## a-SiO₂ (4.1 OH/nm²), reaction (O)2BCl* + H2O → (O)2B(OH)* + HCl (co-reactant's ligand exchange; following O-H* + BCl3 → O-BCl2* + HCl and then O-H* + O-BCl2* → (O)2BCl* + HCl; the grafted B is bonded to two O of the surface), calculated in a cell of 1.45 square nanometers
RPBE//r²SCAN+rVV10 results
remark: r2SCAN+rVV10 missed its lab check on barriers; one patch of a glass that a learned potential made
reaction barrier with respect to the adsorbed initial state: 0.50 eV
transition-state energy relative to the separated reactants: 0.87 eV
reverse energy barrier from the product state before desorption: 1.11 eV
effective barrier with desorption included (largest climb from any state to a later one along the reaction path): 0.87 eV

## hydrogen-covered germanium (001) 2×1 surface, reaction GeH3SiH3(g) + H* → SiH3* + GeH4(g) (exchange with a surface group; the molecule's Si atom gives one of its own H atoms to the leaving group, and takes the surface's) at a surface Ge atom, cell cross-section 2.56 nm² parallel to the surface
r²SCAN+rVV10 results
remark: not checked against measurements; a higher saddle may lie on the way; a lower path may exist
energy barrier measured from the adsorbed state: 2.48 eV
transition-state energy relative to the separated reactants: 2.10 eV
energy barrier of the reverse surface reaction, from adsorbed products: 2.56 eV
overall reaction barrier, maximum energy rise from any state to a subsequent state, including product desorption: 2.48 eV

## (110) surface of silicon with every outermost atom terminated by a single hydrogen atom, etch step (*Si)(*SiH)2Si• + NF3(g) → (*Si)(*SiH)2SiF + NF2(g) (the dangling bond taking F from NF3), computational cell spanning 1.25 nm² in the surface plane
r²SCAN+rVV10 results
remark: this method missed its lab check on barriers; semilocal DFT tends to lower or remove radicals' barriers
activation energy Ea with respect to the adsorbed reactant state: 0.11 eV
transition-state energy relative to the separated reactants: -0.03 eV
backward activation energy Ea,b (adsorbed products as reference): 3.34 eV
effective barrier (largest energy rise from an earlier to a later state along the pathway, including desorption): 0.14 eV